DFT results

amorphous multicomponent oxide with In, Ga and Zn cations in a mole ratio of 1:4:1, Ga atom (neighbours O at 1.82, 1.87 and 1.94 Å; H at 1.56 Å; nearest metal Zn at 3.02 Å; 1.56 Å from the defect) at an O vacancy holding two H (charge +2; as one H on metal and a hydroxyl; the missing O was bonded to 3 Ga; nearest metals Ga at 1.8 Å, Ga at 2.4 Å, Ga at 2.8 Å, Ga at 2.9 Å and Ga at 3.1 Å) / HSE06 on r2SCAN geometries (remark: such values missed their lab check; a learned potential made the glass; the sign means little, as η is near 1) / ⁷¹Ga quadrupole coupling constant (C_Q) -26.4 MHz / EFG tensor asymmetry 0.97
F-doped silicon oxide (SiOF) with 7 at.% F (amorphous Si₃₆F₈O₆₈ model), reaction Si-F + NH3 → Si-NH2 + HF of one molecule with one Si-F bond, mean over 3 typical bonds / r2SCAN+rVV10 (remark: barely checked against measurements; the glass is a bond-switching model; probably about 0.2 eV too low, to judge by coupled cluster on molecules) / saddle-point energy (isolated molecule + pristine glass taken as zero) 0.83 eV / reaction barrier measured from the molecule's most stable state beside the bond 1.29 eV
gaseous ScCl3(CO), name: carbonyltrichloroscandium / PBE0-D3(BJ)//ωB97X-D3(BJ) (remark: not checked against measurements) / ionization energy without geometry relaxation 10.87 eV / adiabatic ionisation energy 10.43 eV / EA_vert 1.32 eV / adiabatic EA 2.08 eV / vertical detachment energy of the anion 2.76 eV
CH3N(CH3)CHC adsorbed on Al/Ni-terminated NiAl(110) / rev-vdW-DF2 (remark: this method missed its lab check) / formation energy referenced to gas-phase CH₄, NH₃ and H₂ 4.05 eV
baddeleyite (O₂Zr), C_O defect, charge +2, spin 1, on the O site with 3 Zr at a mean 2.09 Å, about C1 symmetry, nucleus: Zr with 6 O at 2.03 to 2.19 Å and 1 C at 2.40 Å, 2.4 Å from the atom with the most spin / PBEsol on HSE06 geometries (remark: this charge is never the stable one; the ground state is unsure; the isotropic part is numerically unsure by about 3 MHz; the isotropic part lacks core polarization) / a_iso(⁹¹Zr) 7.86 MHz
one K atom on free-standing monolayer 1H-WS2 with O in place of one S of the upper face, where it lands from below / r2SCAN+rVV10 / electrons lost by K according to Bader charge analysis 0.91 e / d_min(K–S) 3.09 Å
α-quartz SiO₂(0001) with 9.7 geminal OH groups per nm², etch step (*O)2SiF(OH) + HF(g) + H2O(g) → (*O)SiF2(OH) + *OH + H2O(g) (HF breaking the Si-O back bond, with H2O as the proton's relay), 1.44 nm² cell / rev-vdW-DF2//r2SCAN+rVV10 (remark: r2SCAN+rVV10 missed its lab check on barriers; a higher saddle may lie on the way; the saddle covers only a later part of the step) / intrinsic activation energy (relative to the adsorbed reactant) 1.42 eV / energy of the transition state relative to the isolated reactants 0.47 eV
NiSi [Pnma], Pt randomly substituted for Ni, 3.1 per 100 lattice sites, or 6% of the Ni sites / GGA-PBEsol / atomic RMSD from ideal lattice sites 0.05 Å / largest principal strain against the perfect crystal at equal volume (in any cell, uncertain by up to 2 points) 1.3 %